First-principles data

MnZn2P2 (P-3m1)
functional: r²SCAN+rVV10
volume: 16.6 Å3/atom

B1 Os5 Re4 (P-3m1)
functional: DFT (r2SCAN)
volume: 13.5 Å3/atom

Au1 Gd2 Pd1 Se5 (P-1)
functional: r²SCAN+rVV10
volume: 23.1 Å3/atom

Ag2 Al1 Pd1 (P2_1)
functional: DFT (r2SCAN)
volume: 15.9 Å3/atom